## NpNi$_{2}$Ge$_{2}$ (neptunium nickel germanide) (I4/mmm), (100) surface, 6.0 Å film
rVV10 results
remark: not the ground state
net spin moment: 0.84 μB/atom

## CaCo$_{4}$As$_{2}$ (calcium cobalt arsenide) (P4$_{2}$/mnm), (100) surface, 14.4 Å film
HISS results
remark: doubtful: the cells may be in different spin or electronic states, so their differences needn't come from the stated change
net spin moment: 1.05 μB/atom